DD-r²SCAN gives Ga on N's site in wurtzite GaN (space group P63mc) (net spin 2 μB at charge 0 and 1 μB at charge -1) (remark: such values missed their lab check) an emission bandwidth at 0 K for hole capture by a center of charge -1 of 0.38 eV.
a collision-limit estimate on PBE0-D3(BJ) predicts that the gas-phase reaction AlF2 → AlF + F (remark: not checked against measurements) has a log10 of the upper-bound first-order rate constant (s⁻¹) in the high-pressure limit at 200 °C of -32.6, a log10 of the upper-bound first-order rate constant (s⁻¹) in the high-pressure limit at 300 °C of -24.2 and a log10 of the upper-bound first-order rate constant (s⁻¹) in the high-pressure limit at 400 °C of -18.2.
r²SCAN on HSE06 geometries gives a vacancy of P in zinc-blende GaP (space group F-43m) (charge -2, spin 1/2, about C2 symmetry, nucleus: P with 4 Ga at 2.36 to 2.58 Å, 4.01 Å from the atom with the most spin, mean of 2 alike) (remark: this charge is never the stable one; rough, as it's sensitive to the k-mesh; the isotropic part lacks core polarization) a ³¹P Fermi contact hyperfine constant of 83.4 MHz and a dipolar ³¹P hyperfine coupling T (A∥ = A_iso + 2T) of 4.54 MHz.
DFT-r2SCAN gives rocksalt-structured AlN with substitutional Y at a cation fraction of 25% (cell and ions relaxed to zero stress, single Al36Y12N48 SQS cell) (remark: not checked against measurements) a lattice constant a of 4.348 Å.
ωB97M-V//r²SCAN+rVV10 gives the ligand transfer F* + BCl3 → Cl* + BFCl2, which hands Cl to a top Ca atom (originally bonded to 7 F) on CaF2(111) (1.52 nm² cell) (remark: not checked against measurements) a pre-reaction adsorption energy, negative for a bound state of -1.33 eV, a ΔE (separated reactants → separated products) of -0.82 eV, a ΔE_rxn (separated reactants → adsorbed products, before desorption) of -1.15 eV and a desorption energy of the volatile product of 0.33 eV.
r²SCAN+rVV10 predicts that HNEtMe adsorbed on Si0.5Ge0.5(100)-(2×1), with one H on each dimer atom (molecularly adsorbed at 0.82 per nm²) (remark: not checked against measurements; one random arrangement of the alloy) has an adsorption energy E_ads (negative = exothermic) of -0.35 eV.
DD-PBE0 on HSE06 geometries gives the Mg_Sn defect in tetragonal rutile SnO2 (charge -1, spin 1/2, about Cs symmetry, nucleus: O with 2 Sn at 2.14 to 2.17 Å and 1 Mg at 2.20 Å, with the most spin) a ¹⁷O Fermi contact term of -50.3 MHz, an anisotropic part b of the ¹⁷O hyperfine interaction (A∥ = a_iso + 2b) of -132 MHz, a ¹⁷O NQCC of -14.0 MHz and a net spin within the atom's Voronoi cell of 0.902 electrons.
transition-state theory on r²SCAN+rVV10 predicts that methanethiol adsorbed on bare Cu(111) surface (0.88 nm² of surface per supercell) has an Arrhenius activation energy of molecular desorption at 250 °C of 0.76 eV, a log10 of the prefactor of molecular desorption in s⁻¹ at 250 °C of 16.0, a lg(k_des/s⁻¹), molecular desorption, T = 150 °C of 6.9, a lg(k_des/s⁻¹), molecular desorption, T = 250 °C of 8.7, a lg(k_des/s⁻¹), molecular desorption, T = 350 °C of 9.8 and a lg(k_des/s⁻¹), molecular desorption, T = 450 °C of 10.6.
rev-vdW-DF2 gives the reaction 1/2 [RuCl2(CO)3]2(g) → Ru(s) + Cl2(g) + 3 CO(g) (remark: this method missed its lab check, putting depositions too far uphill) a ΔE_elec of reaction of 4.89 eV, a Gibbs free energy of reaction at 200 °C and 1 bar partial pressure of each gas of 2.25 eV, a Gibbs free energy of reaction at 300 °C and 1 bar partial pressure of each gas of 1.75 eV and a Gibbs free energy of reaction at 400 °C and 1 bar partial pressure of each gas of 1.25 eV.
PBEsol ΔSCF on r²SCAN+rVV10 geometries predicts that a C atom (in a molecule with no bond to the surface; bonded to 3 H and Ga; C-Ga 1.96 Å) of intact adsorbed GaMe3 on non-crystalline SiO2 carrying 4.1 OH per nm² of surface (θ = 0.69 nm⁻²) (remark: not checked against measurements; one small patch, and a learned potential made the glass; the surface is metastable, as it has a lower form) has a C 1s BE shift relative to C coordinated to 3 H and one Ga in trimethylgallium (TMG) vapor of -0.84 eV.
harmonic transition-state theory on optB88-vdW//rev-vdW-DF2 gives the reaction MoCl4* → MoCl3* + Cl* on Mo(110) precovered with 8.0 Cl per nm² (1.12 nm² cell) (remark: the same calculation in rev-vdW-DF2 missed its lab check on clean surfaces' barriers; the barrier may be far too high, as the path may not begin at the reactant's lowest pose; any barrier to entering the layer is left out; may be too fast, as any rise to the separated fragments isn't counted) a log10 γ (reaction probability per gas-phase collision with the surface, no blocking by the layer, 300 °C) of -7.2.
HSE06 on r²SCAN+rVV10 geometries gives monoclinic HfO2, space group P21/c, doped with barium (3.12% of cation sites) and containing 1.56% compensating oxygen vacancies (Hf31BaO63 SQS supercell, one configuration, matched to the polar phase's (111) plane at -2% biaxial strain, own lowest-energy orientation) (remark: not checked against measurements; the monoclinic phase is strongly distorted) a calculated energy gap (counting any defect levels) of 5.82 eV.
RPBE//rev-vdW-DF2 predicts that Al(CH3)Cl2 adsorbate on Al3Ta(110), Al-terminated (remark: the same calculation in rev-vdW-DF2 missed its lab check) has an E_ads (negative if bound) of -1.15 eV and an E_f (vs. Al(s), CH4(g), HCl(g), H2(g)) of -2.58 eV.
ωB97M-V//ωB97X-D3(BJ) predicts that the gas-phase dissociative electron attachment e⁻ + AuMe(CO) → Au(CO) + CH3⁻ (remark: not checked against measurements) has a 0 K thermochemical threshold energy of 3.44 eV.
HSE06 (partly with r²SCAN force constants) + T-matrix and Boltzmann transport gives Fe on C's site in 4H-SiC (space group P63mc) (4H polytype, quasi-cubic (k) C site, neutral, Fe relaxed off the site, like an interstitial beside a vacancy, averaged over directions) (remark: the same calculation in r2SCAN missed its lab check; rough, as it's largely extrapolated to long waves; from a small supercell, whose images affect the defect strongly) a κ_L at room temperature with 1 × 10²¹ defects/cm³ of 64.9 W/(m·K).
CCSD(T)//ωB97X-D3(BJ) gives gaseous Ru(C6H6) (name: (benzene)ruthenium) (remark: not checked against measurements) an ionization energy without geometry relaxation of 6.31 eV, an adiabatic ionization energy of 6.28 eV, an EA_vert of 0.55 eV, an AEA of 0.61 eV and a VDE of the anion of 0.56 eV.